formula, symmetry, method, a [Å], lattice parameter c [Å]
CePdSb, "P6_3/mmc, no. 194", DFT (PBEsol), 4.555, 7.778